Formula & Case & Functional & Remark & Result \\
\hline
amorphous InGaZnO_x (In/Ga/Zn molar ratio 5/1/3) & In atom (bonded to 6 O; 2.76 Å from the defect) at interstitial H (charge +1; as a hydroxyl; nearest metals Zn at 2.4 Å, In at 2.6 Å, Ga at 2.6 Å, In at 2.8 Å and In at 3.1 Å) & HSE06 on r2SCAN geometries & such values missed their lab check, which had only other elements; a learned potential made the glass & quadrupole coupling C_Q of ¹¹⁵In 280 MHz \\
amorphous InGaZnO_x (In/Ga/Zn molar ratio 2/1/1) & In atom (bonded to 5 O; 3.82 Å from the defect) at an O vacancy holding one H (charge +1; as H on metal; the missing O was bonded to 3 In and 1 Zn; nearest metals Zn at 1.9 Å, In at 2.2 Å, In at 2.4 Å, In at 2.6 Å and In at 3.5 Å) & r2SCAN & such values missed their lab check, which had only other elements; a learned potential made the glass & quadrupole coupling C_Q of ¹¹⁵In -180 MHz; field-gradient asymmetry η 0.88 \\
a-InGaZnO$_{4}$ (low density, 5.53 g/cc) & In atom (bonded to 5 O; to 6 O without the defect; 2.64 Å from the defect) at an O vacancy (charge +2; the missing O was bonded to 2 In, 1 Ga and 1 Zn; nearest metals Ga at 2.2 Å, In at 2.3 Å, In at 2.6 Å, Zn at 3.7 Å and Zn at 3.7 Å) & r2SCAN & such values missed their lab check, which had only other elements; a learned potential made the glass; includes a lasting rearrangement of the glass & quadrupole coupling C_Q of ¹¹⁵In -156 MHz; field-gradient asymmetry η 0.84 \\
amorphous In-Ga-Zn oxide (In:Ga:Zn = 1:1:2) & In atom (bonded to 5 O and 1 H; to 5 O without the defect; 1.94 Å from the defect) at interstitial H (charge -1; as H on metal; nearest metals In at 1.8 Å, In at 2.0 Å, In at 2.9 Å, Zn at 3.0 Å and Zn at 3.0 Å) & HSE06 on r2SCAN geometries & such values missed their lab check, which had only other elements; a learned potential made the glass; usually not the lowest form at this charge; includes a lasting rearrangement of the glass & quadrupole coupling C_Q of ¹¹⁵In 185 MHz \\
amorphous InGaZnO_x (In/Ga/Zn molar ratio 3/1/2) & In atom (bonded to 5 O; 2.66 Å from the defect) at interstitial H (charge -1; as a hydroxyl; nearest metals Ga at 2.4 Å, In at 2.6 Å, In at 2.7 Å, Zn at 3.3 Å and In at 3.6 Å) & HSE06 on r2SCAN geometries & such values missed their lab check, which had only other elements; a learned potential made the glass; it may ionize in a larger cell; metals trap two of the electrons, and in HSE06 such forms are almost never as stable as charge +1 & quadrupole coupling C_Q of ¹¹⁵In 103 MHz \\
amorphous InGaZnO_x (In/Ga/Zn molar ratio 4/1/1) & In atom (bonded to 6 O; 3.95 Å from the defect) at interstitial H (charge -1; as H on metal; nearest metals Zn at 1.7 Å, In at 2.1 Å, Ga at 2.2 Å, In at 3.2 Å and In at 3.7 Å) & r2SCAN & such values missed their lab check, which had only other elements; a learned potential made the glass; usually not the lowest form at this charge; includes a lasting rearrangement of the glass & quadrupole coupling C_Q of ¹¹⁵In -133 MHz; field-gradient asymmetry η 0.49 \\
amorphous In-Zn oxide (In:Zn = 2:1) & In atom (bonded to 6 O at 2.10 to 2.62 Å), defect-free, quenched sample 1 & LAK on r2SCAN geometries & such values missed their lab check, which had only other elements; a learned potential made the glass; the sign means little, as η is near 1 & quadrupole coupling C_Q of ¹¹⁵In 200 MHz \\
amorphous In-Ga-Zn oxide (In:Ga:Zn = 4:2:3) & In atom (bonded to 6 O at 2.08 to 2.40 Å) (the lower in coupling of 2 such), defect-free, quenched sample 2 & r2SCAN with semicore states & such values missed their lab check, which had only other elements; a learned potential made the glass & quadrupole coupling C_Q of ¹¹⁵In -278 MHz \\
amorphous InGaZnO_x (In/Ga/Zn molar ratio 1/1/4) & In atom (bonded to 5 O; 3.36 Å from the defect) at an O vacancy holding one H (charge -1; as H on metal; the missing O was bonded to 1 In and 3 Zn; nearest metals Ga at 1.5 Å, In at 1.8 Å, Zn at 2.5 Å, Zn at 2.6 Å and Zn at 3.3 Å) & LAK on r2SCAN geometries & such values missed their lab check, which had only other elements; a learned potential made the glass; metals trap two of the electrons, and in HSE06 such forms are almost never as stable as charge +1 & quadrupole coupling C_Q of ¹¹⁵In -159 MHz \\
amorphous In2O3 & In atom (bonded to 5 O at 2.05 to 2.20 Å), defect-free, quenched sample 4 & r2SCAN with semicore states & such values missed their lab check, which had only other elements; a learned potential made the glass & quadrupole coupling C_Q of ¹¹⁵In -233 MHz \\
amorphous InGaZnO_x (In/Ga/Zn molar ratio 10/1/1) & In atom (bonded to 5 O; 2.57 Å from the defect) at interstitial H (charge -1; as a hydroxyl; nearest metals In at 2.4 Å, In at 2.5 Å, In at 2.6 Å, In at 2.7 Å and In at 2.9 Å) & LAK on r2SCAN geometries & such values missed their lab check, which had only other elements; a learned potential made the glass; the structure isn't a minimum in HSE06; it may ionize in a larger cell; metals trap two of the electrons, and in HSE06 such forms are almost never as stable as charge +1; includes a lasting rearrangement of the glass & quadrupole coupling C_Q of ¹¹⁵In 229 MHz \\
amorphous InGaZnO_x (In/Ga/Zn molar ratio 2/1/2) & In atom (bonded to 5 O; to 6 O without the defect; 3.13 Å from the defect) at an O vacancy (charge +2; the missing O was bonded to 2 Ga and 1 Zn; nearest metals Zn at 2.1 Å, Ga at 2.3 Å, Ga at 2.8 Å, Zn at 3.1 Å and In at 3.1 Å) & LAK on r2SCAN geometries & such values missed their lab check, which had only other elements; a learned potential made the glass & quadrupole coupling C_Q of ¹¹⁵In -260 MHz \\